Compound & Space group & System & Functional & Remark & Result \\
\hline
CH$_2$CCHCCH on the Al-terminated (100) surface of RuAl & - & - & rev-vdW-DF2 & - & zero-point energy change on adsorption (ΔZPE) 0.04 eV; sum of net atomic Bader charges over the adsorbate -3.25 e; Δφ on adsorption at 1.07 nm² per adsorbate 0.17 eV; highest harmonic vibrational frequency of the adsorbate 2991 cm^-1 \\
3C-carborundum & - & Ag substitutional on Si, uncharged, 3 unpaired e⁻ & PBEsol (partly with r2SCAN force constants) + T-matrix & not checked against measurements; leaves out scattering by the defect's spin or reorientation; from a small supercell, whose images affect the defect strongly & resonance frequency for phonon scattering 3.6 THz \\
ZrO$_2$:Si (polar orthorhombic, Pca2_1) with Si on 6.25% of cation sites and 1.56% of O sites vacant, the vacancies uncompensated & - & σ = 0, Zr$_{30}$Si$_2$O$_{63}$ SQS (one configuration), homogeneous P reversal through Pbcm, O anions traversing the metal planes & r2SCAN+rVV10 & - & average displacement of the anions with respect to the cations 0.803 angstrom; effective charge per anion over the polarization reversal path -2.03 e \\
zinc-blende Si$_{0.5}$Ge$_{0.5}$ & F-43m & C interstitial defect, atomically ordered alloy, net magnetization 1 μB/cell (q = +1), 0 μB/cell (q = 0) & HISS & such values missed their lab check & vertical emission energy for radiative capture of an electron by the defect in charge state +1 0.76 eV; E$_{abs}$ for electron photoemission to the conduction band from q = 0 (vertical) 1.04 eV; vertical PL energy, valence band hole captured by the defect at q = 0 0.31 eV; vertical hole photoionization energy of the defect in charge state +1 0.59 eV \\